{"compound": "NiMn3Cr2(PO4)6", "space_group": "P1", "method": "r2SCAN+U", "hole mass (at 5° from [11−1]) [m_e]": 2.0, "hole mass (at 7° from [1−1−1]) [m_e]": 3.9, "hole mass (at 8° from [1−11]) [m_e]": 6.0}
{"compound": "TlAlSn2F8", "space_group": "P-1", "method": "r2SCAN", "hole mass (at 5° from c) [m_e]": 0.68, "hole mass (at 5° from the normal to the bc plane) [m_e]": 9.1, "hole mass (at 4° from the normal to the ac plane) [m_e]": 15}
{"compound": "Ag2BiInS4", "space_group": "Pmn2_1", "method": "r2SCAN+rVV10", "hole mass (along b) [m_e]": 0.65, "hole mass (along a) [m_e]": 1.2, "hole mass (along c) [m_e]": 1.5}
{"compound": "LaAs2", "space_group": "Cc", "method": "r2SCAN", "hole mass (at 7° from c) [m_e]": 0.83, "hole mass (along b) [m_e]": 0.85, "hole mass (at 7° from the normal to the bc plane) [m_e]": 1.4}
{"compound": "ilmenite TiSnO3", "method": "r2SCAN+rVV10", "hole mass (in the ab plane) [m_e]": 0.39, "hole mass (along c) [m_e]": 0.66}
{"compound": "Ba3As2S8", "space_group": "P2_1/c", "method": "r2SCAN+rVV10", "hole mass (along b) [m_e]": 0.45, "hole mass (along c) [m_e]": 3.2}
{"compound": "K2OsF6", "space_group": "P-3m1", "method": "r2SCAN", "hole mass (in the ab plane) [m_e]": 40}
{"compound": "NaMo6Cl13", "space_group": "P-1", "method": "r2SCAN+U+rVV10", "hole mass (at 5° from a) [m_e]": 8.3, "hole mass (at 18° from [111]) [m_e]": 28, "hole mass (at 18° from [01−1]) [m_e]": 41}
{"compound": "MgHfV2O6", "space_group": "P1", "method": "r2SCAN+U", "hole mass (at 8° from [111]) [m_e]": 7.3, "hole mass (at 12° from [1−11]) [m_e]": 22}
{"compound": "Rb3Ho3HfS8", "space_group": "R-3m", "method": "r2SCAN+rVV10", "hole mass (in the ab plane) [m_e]": 0.58, "hole mass (along c) [m_e]": 11}
{"compound": "FrKH2", "space_group": "R-3m", "method": "r2SCAN+rVV10", "hole mass (in the ab plane) [m_e]": 1.2, "hole mass (along c) [m_e]": 0.42}
{"compound": "Cs2TbYS4", "space_group": "P-3m1", "method": "r2SCAN+rVV10", "hole mass (in the ab plane) [m_e]": 0.92, "hole mass (along c) [m_e]": 11}
{"compound": "(Br5)(AsF6)", "space_group": "C2/c", "method": "r2SCAN+rVV10", "hole mass (at 7° from the normal to the ab plane) [m_e]": 1.6, "hole mass (at 7° from a) [m_e]": 3.1, "hole mass (along b) [m_e]": 4.2}
{"compound": "IrPTe", "space_group": "P21/c", "method": "r2SCAN", "hole mass (along a) [m_e]": 0.26, "hole mass (normal to the ab plane) [m_e]": 0.36, "hole mass (along b) [m_e]": 0.96}
{"compound": "SrYCuTe3", "space_group": "P2_1/m", "method": "r2SCAN+rVV10", "hole mass (along b) [m_e]": 0.27, "hole mass (at 9° from [101]) [m_e]": 2.7, "hole mass (at 6° from [10−1]) [m_e]": 21}
{"compound": "TmCoO3", "space_group": "Pnma", "method": "r2SCAN+U", "hole mass (along a) [m_e]": 4.2, "hole mass (along b) [m_e]": 6.6, "hole mass (along c) [m_e]": 8.3}
{"compound": "HgPSe2S", "space_group": "P-1", "method": "r2SCAN+rVV10", "hole mass (at 19° from [1−1−1]) [m_e]": 0.44, "hole mass (at 15° from [101]) [m_e]": 1.3, "hole mass (at 11° from the normal to the ac plane) [m_e]": 1.6}
{"compound": "U2O2Cl4F", "space_group": "Cmmm", "method": "r2SCAN+U", "hole mass (along b) [m_e]": 2.0, "hole mass (along a) [m_e]": 3.8}
{"compound": "CsCrH2F6", "space_group": "C2/c", "method": "r2SCAN+U+rVV10", "hole mass (along c) [m_e]": 5.5}
{"compound": "GeNTe", "space_group": "Cm", "method": "r2SCAN+rVV10", "hole mass (along b) [m_e]": 2.4, "hole mass (at 10° from a) [m_e]": 2.6, "hole mass (at 10° from the normal to the ab plane) [m_e]": 6.1}
{"compound": "C2H6N3O4PS", "space_group": "Cc", "method": "r2SCAN+rVV10", "hole mass (at 4° from a) [m_e]": 6.0, "hole mass (along b) [m_e]": 20, "hole mass (at 4° from the normal to the ab plane) [m_e]": 31}
{"compound": "Pm2Br5", "space_group": "P2_1/m", "method": "r2SCAN+rVV10", "hole mass (along b) [m_e]": 2.5, "hole mass (at 2° from c) [m_e]": 48}
{"compound": "LaCeMo2O8", "space_group": "I-4", "method": "r2SCAN+U", "hole mass (in the ab plane) [m_e]": 23}
{"compound": "CoCrCl6", "space_group": "C2", "method": "r2SCAN+U+rVV10", "hole mass (at 2° from the normal to the ab plane) [m_e]": 4.0, "hole mass (along b) [m_e]": 4.9, "hole mass (at 2° from a) [m_e]": 15}